DFT results

Formula & Case & Theory & Remark & Elastic stiffness constant C$_{44}$ [GPa] & Elastic stiffness constant C$_{55}$ [GPa] & Elastic stiffness constant C$_{66}$ [GPa] \\
\hline
Hf$_{0.5}$Zr$_{0.5}$O$_{2}$ in the polar orthorhombic Pca2_1 structure with Al replacing 6.25% and Si replacing 3.12% of the cations, charge-balanced by vacancies on 1.56% of the O sites & stress-free, one quasi-random Zr15Hf14Al2SiO63 cell, single domain, axis 1 the long one and 3 along the polarization as counted from fluorite & DFT-LDA & not checked against measurements & 74 & 38 & 90 \\
HfO$_{2}$ (Pca2₁) & (111) film at -3% biaxial strain, single domain, axis 1 the long one and 3 along the polarization as counted from fluorite & GGA-PBEsol & not checked against measurements & 95 & 104 & 147 \\